Simulation summary

[GGA-PBEsol] Zr₇TaC₄N₄ in Pm, Hf_{Zr} defect (site 3 of 7), 1/21 substitution: density of electronic states g(E) within roughly 0.4 eV on either side of the Fermi level = 0.318 states/eV per atom
[GGA-PBEsol] Zr3RhCu2Al3 in P31m, neutral Zr vacancy, 27-atom cell: density of electronic states g(E) within roughly 0.4 eV on either side of the Fermi level = 0.771 states/eV per atom
[N12] Co5NiSe8 in I-4m2, neutral Se vacancy (next to 4 Co), 28-atom cell: density of electronic states g(E) within roughly 0.4 eV on either side of the Fermi level = 0.696 states/eV per atom, spin polarization near the Fermi level = -9.90 %, total spin moment per cell = 2.879 μ_B, largest single-site spin moment (m_max) = 1.428 μ_B
[TM] Pd₄Ag₃Cu in C2/m: density of electronic states g(E) within roughly 0.4 eV on either side of the Fermi level = 0.613 states/eV per atom
[SOGGA] Co₃NiP₄ in Pm, V_{P}× defect (next to 4 Co and 2 Ni), 32-atom host supercell: density of electronic states g(E) within roughly 0.4 eV on either side of the Fermi level = 0.495 states/eV per atom
[rVV10] 2H-tantalum diselenide, Gd_{Ta} defect, 1/8 substitution: density of electronic states g(E) within roughly 0.4 eV on either side of the Fermi level = 0.557 states/eV per atom, spin polarization near the Fermi level = 2.44 %, total spin moment per cell = 6.591 μ_B, largest single-site spin moment (m_max) = 6.944 μ_B
[DFT-LDA] TaSn3S8 in C2/m: density of electronic states g(E) within roughly 0.4 eV on either side of the Fermi level = 0.182 states/eV per atom
[mBEEF] Ti₃InO in Cmcm: density of electronic states g(E) within roughly 0.4 eV on either side of the Fermi level = 0.617 states/eV per atom
[WC] Pt2B in Fddd, neutral H interstitial, 24-atom cell: density of electronic states g(E) within roughly 0.4 eV on either side of the Fermi level = 0.272 states/eV per atom
[r²SCAN] W₂CoRh in P1: density of electronic states g(E) within roughly 0.4 eV on either side of the Fermi level = 0.784 states/eV per atom
[rVV10] MoReS₃Te in Pmn2₁: density of electronic states g(E) within roughly 0.4 eV on either side of the Fermi level = 0.620 states/eV per atom, isotropic shear modulus μ (Hill approximation) = 27.14 GPa, Young's modulus (Voigt–Reuss–Hill average) = 68.61 GPa, VRH Poisson's ratio = 0.264
[GGA-PBEsol] CaCuAs in I4₁md, Cu_{As}× defect, 30-atom host supercell: density of electronic states g(E) within roughly 0.4 eV on either side of the Fermi level = 0.320 states/eV per atom
[r2SCAN+SOC] NbW3Si8 in P4/mmm, Zn substituting for Si (site 4 of 4), 1 in 32: density of electronic states g(E) within roughly 0.4 eV on either side of the Fermi level = 0.207 states/eV per atom
[GGA-PBEsol] Y₈GaGe₃Te₄ in R-3m: density of electronic states g(E) within roughly 0.4 eV on either side of the Fermi level = 0.434 states/eV per atom
[HSE03] La₂Y₂O in P4/mmm, Y_{La}× defect, 30-atom host supercell: density of electronic states g(E) within roughly 0.4 eV on either side of the Fermi level = 0.866 states/eV per atom
[GGA-PBEsol] YB in Cmcm, V_{Y}× defect, 36-atom host supercell: density of electronic states g(E) within roughly 0.4 eV on either side of the Fermi level = 0.648 states/eV per atom